First-principles data

S3 Se1 Sn2 in P3m1, trigonal
functional: PBE+D3(BJ)
volume: 22.3 Å³ per atom

Co1 Cu1 in P6<sub>3</sub>/mmc, hexagonal
functional: LAK
magnetic moment: 0.91 μB per atom